Calculated properties

Y5Pt2Sb in I4/mcm, (110) surface, ending in Y2Sb2 over 2 Y; r²SCAN; work function φ 3.12 eV
La-Pd-In compound LaPd$_4$In$_2$ in I4/mmm, No. 139, (101) slab, 2 Pd termination above In; r²SCAN; tensile surface stress τ averaged over in-plane directions 0.9 N/m
Sc$_2$TeS$_2$(010) slab in Immm, No. 71, Sc$_2$TeS$_2$ termination above Sc$_2$TeS$_2$, from the bulk band edges; r2SCAN+rVV10; electron affinity 4.44 eV
CuC$_4$ONH$_7$Cl(010) slab in C2/m, No. 12, 2 H termination above Cl; r2SCAN+rVV10; E$_{surf}$ 0.12 J/m²
In$_4$HgP$_4$S in R3m, No. 160, La on the Hg site (La$_{Hg}$), in the growth environment that most promotes this defect; r2SCAN+rVV10 with HSE06 band edges; formation energy ΔE$_f$ with the Fermi level at the center of the bandgap 1.32 eV
Au-Hf-Al compound Au$_2$HfAl in Fm$\bar{3}$m, No. 225, neutral vacant Au site (Va$_{Au}$), under gold-rich conditions; r²SCAN; formation energy before geometry optimization 1.26 eV
Cd$_2$TeSe in I$\bar{4}$2d, No. 122, hole self-trapping; r2SCAN+rVV10 (remark: no self-trapped carrier was found); polaron stabilization energy 0.00 eV
Zn$_2$GeSiN$_4$(110) slab in I$\bar{4}$, No. 82, N termination above ZnSi, from the bulk band edges; r²SCAN; electron affinity 3.50 eV
magnesium zinc selenide (MgZn$_3$Se$_4$) in I$\bar{4}$2m, No. 121, interstitial Se (Se$_{i}$); r2SCAN with HSE06 band edges; spectral width of the emission at T = 300 K (e⁻ capture, initial q = +1) 0.31 eV
Li$_4$SeO$_5$ in C2/c, No. 15, Cu on the Li site (Cu$_{Li}$), Wyckoff site 8f, x = 0.11, y = 0.17, z = 0.44; HSE06; (+2/+1) double donor level above the valence band 0.35 eV; (+2/+1) double donor level below the conduction band 4.46 eV; (+1/0) donor level above the valence band 2.71 eV; (+1/0) donor level below the conduction band 2.09 eV; (0/-2) transition level above the valence band 4.44 eV; (0/-2) transition level below the conduction band 0.36 eV
mercury beryllium telluride (Hg$_2$BeTe$_3$) in Cmc2$_1$, No. 36; r2SCAN+rVV10; energy above the convex hull 13 meV/atom; E$_{coh}$ 2.40 eV per atom; ρ 7.36 g/cm³; formation energy per atom including spin-orbit coupling -0.256 eV per atom
rubidium sodium cobalt fluoride (Rb$_2$NaCoF$_6$) in Immm, No. 71, (011) slab, half a plane of Na termination above Rb; r2SCAN+U; occupied surface-state energy relative to the VBM 0.22 eV; tensile surface stress τ averaged over in-plane directions -0.2 N/m
Mg$_5$Se$_4$S in Immm, No. 71, interstitial S (S$_{i}$), in the growth environment that most promotes this defect; r2SCAN with HSE06 band edges; formation energy ΔE$_f$ with the Fermi level at the center of the bandgap 1.87 eV
CsNiI3 in P63/mmc, (10-10) surface, ending in Cs over I; r2SCAN+U+rVV10; out-of-plane displacement of outer cesium atoms (positive away from the slab centre) -0.29 Å
cobalt gold sulfide (CoAuS$_2$) in R$\bar{3}$m, No. 166, (11$\bar{2}$0) slab, CoAuS$_2$ termination above CoAuS$_2$, from the bulk band edges; HSE06; IP 5.91 eV
InNbO4 in P2/c, Ti on Nb's site; HSE06; (+3/+1) transition level above the valence band 0.86 eV; (+3/+1) transition level below the conduction band 4.01 eV; (+1/-1) transition level above the valence band 1.27 eV; (+1/-1) transition level below the conduction band 3.60 eV